Calculated properties

Crystal	Symmetry	Method	C11 [GPa]	C12 [GPa]	C13 [GPa]	C22 [GPa]	C23 [GPa]	C33 [GPa]
Ag1 Co1 F3	P-1, no. 2	r2SCAN+U	94.2	69.4	68.0	98.0	69.7	95.3